First-principles data

At the ωB97M-V//r2SCAN+rVV10 level, the reaction O-H* + HfCl4 → O-HfCl3* + HCl at a full inhibitor layer of (dimethylamino)trimethylsilane (bound by SiMe3(NMe2) + H* → SiC3H9* + C2H7N; 2.7 per nm²), less one molecule per cell, on amorphous Al<sub>2</sub>O<sub>3</sub> surface bearing 7.2 OH groups per nm² (slab cell with a surface area of 1.11 nm²) (remark: not checked against measurements; one patch of a glass that a learned potential made; the slab has a lower form) shows a transition-state energy referenced to the reactants at infinite separation of -1.05 eV, a ΔE‡ (from the adsorbed state) of 0.92 eV, a ΔE<sub>TS</sub> = E<sub>TS</sub>(with inhibitor) − E<sub>TS</sub>(without inhibitor), best site on each surface of 0.87 eV, a reaction energy to the adsorbed products, relative to the separated reactants of -1.16 eV and a reaction energy between isolated reactants and isolated products of -1.09 eV.